Simulation summary

[rev-vdW-DF2] reaction cyclo[C(C(C)2)CCC(CH3)(O)CHCH]* → cyclo[C(CC)CCC(CH3)(O)CHCH]* + C* on Ru(10-11): length of the breaking C-C bond at the TS = 2.31 Å, modulus of the imaginary harmonic frequency of the transition structure on a rigid slab = 138 cm-1, q_Bader(ads) at the TS = -2.38 e, zero-point vibrational energy correction to the forward reaction barrier = -0.07 eV
[rev-vdW-DF2] surface reaction CCHCHCCCO_ads → CCHCHCC_ads + CO_ads over Ir(211): length of the breaking C-C bond at the TS = 1.79 Å, modulus of the imaginary harmonic frequency of the transition structure on a rigid slab = 365 cm-1, q_Bader(ads) at the TS = -0.90 e, zero-point vibrational energy correction to the forward reaction barrier = -0.07 eV
[rev-vdW-DF2] surface reaction CHC(O)O_ads → CO2_ads + CH_ads over Rh(211): length of the breaking C-C bond at the TS = 1.78 Å, modulus of the imaginary harmonic frequency of the transition structure on a rigid slab = 503 cm-1, q_Bader(ads) at the TS = -0.90 e, zero-point vibrational energy correction to the forward reaction barrier = -0.08 eV
[rev-vdW-DF2] CH2CCH2* → CH2C* + CH2* on Ni-terminated δ-Ni2Si(100) (lattice parameters b < a < c): length of the breaking C-C bond at the TS = 2.05 Å, modulus of the imaginary harmonic frequency of the transition structure on a rigid slab = 256 cm-1, q_Bader(ads) at the TS = -1.55 e, zero-point vibrational energy correction to the forward reaction barrier = -0.04 eV